Calculated properties

- trigonal SrHgAsH [#156]: PBEsol elastic stiffness c13 26.95 GPa, elastic stiffness c33 56.77 GPa, elastic stiffness c44 32.24 GPa, ν_VRH 0.255, longitudinal sound velocity v_l (polycrystalline) 3.470 km s⁻¹, speed of sound (shear waves, polycrystal) 1.990 km s⁻¹